[HISS] As dangling bond (back-bonded to two Ga and one In) near the Al2O3/In0.5Ga0.5As(110) interface, 1.0 Å into the In0.5Ga0.5As from interface 1, the upper (110) face of In0.5Ga0.5As against Al2O3, total charge 0, reaction: among the atoms of As• + HCl, a step that breaks As-Ga, Al-O, Al-O, Al-O, Al-Cl and O-H and forms As-Cl, Ga-O, Al-O, Al-H, O-Al, Al-O and Al-H (remark: one path at one site in one model; may include a change elsewhere in the stack; the reactants have a lower arrangement; not checked against measurements): energy change from the isolated neutral dangling bond and gaseous HCl to the initial state = -0.78 eV
[r2SCAN+rVV10] As dangling-bond defect (two Ga back bonds) in the near-interface region of the Al2O3/GaAs(001) stack with As-terminated GaAs, 0.7 Å into the GaAs from interface 1, the upper As-terminated (001) face of GaAs against Al2O3, total charge 0, reaction: among the atoms of As• + HCl, a step that breaks Cl-H and forms As-H and Al-Cl (remark: one path at one site in one model; not checked against measurements): energy change from the isolated neutral dangling bond and gaseous HCl to the initial state = 0.27 eV
[HSE06] undercoordinated Si atom with a dangling bond and bonds to one O and two Si near the dielectric-semiconductor interface in model 2 of the HfO2/SiO2/Si(001) stack, 0.5 Å into the Si from interface 1, the upper (001) face of Si against SiO2, total charge 0, reaction: Si• + HCl → Si-Cl + H (remark: one path at one site in one model; not checked against measurements): energy change from the isolated neutral dangling bond and gaseous HCl to the initial state = 0.01 eV, saddle-point energy relative to the neutral dangling bond and HCl at infinite separation = 0.59 eV, energy of the final state with respect to the neutral dangling bond plus free HCl = 0.11 eV, ΔE(∞), reactants and products each at infinite separation = 0.05 eV
[LC-ωPBE] Ge DB (Ge_2Si back-bonded) near SiO2/relaxed Si0.25Ge0.75(001), 0.5 Å into the Si0.25Ge0.75 from interface 2, total charge 0, reaction: Ge• + HCl → Ge-Cl + H (remark: one path at one site in one model; not checked against measurements): energy change from the isolated neutral dangling bond and gaseous HCl to the initial state = 0.10 eV, energy of the final state with respect to the neutral dangling bond plus free HCl = 1.22 eV, ΔE(∞), reactants and products each at infinite separation = 1.13 eV
[r2SCAN] a Ge dangling bond (backed by two Ge and one O) near the interface of SiO2 on Ge(001), 0.6 Å into the Ge from interface 1, total charge 0, reaction: Ge• + HCl → Ge-Cl + H (remark: one path at one site in one model; the released atom ends up bonded, not free; an end point may not be fully relaxed; may include a change elsewhere in the stack; the path dips below its start; not checked against measurements): energy change from the isolated neutral dangling bond and gaseous HCl to the initial state = 0.45 eV
[HSE06] gallium dangling bond back-bonded to three nitrogen atoms near the interface of SiO2 on polar Al0.25Ga0.75N faces, 0.6 Å into the Al0.25Ga0.75N from interface 1, the metal face, (0001), of Al0.25Ga0.75N against SiO2, total charge 0, reaction: among the atoms of Ga• + HCl, a step that breaks Ga-Cl, Ga-H, Ga-O and Cl-H and forms Al-Cl and O-H (remark: one path at one site in one model; not checked against measurements): energy change from the isolated neutral dangling bond and gaseous HCl to the initial state = -0.08 eV, energy of the final state with respect to the neutral dangling bond plus free HCl = -1.08 eV
[RPBE] near-interface Si dangling bond backed by three C, Al2O3 on 4H-SiC(0001), 0.8 Å into the 4H-SiC from interface 1, the Si face, (0001), of 4H-SiC against Al2O3, total charge 0, reaction: Si• + HCl → Si-Cl + H (remark: one path at one site in one model; the start was held apart, and is no minimum; not checked against measurements): energy change from the isolated neutral dangling bond and gaseous HCl to the initial state = 1.94 eV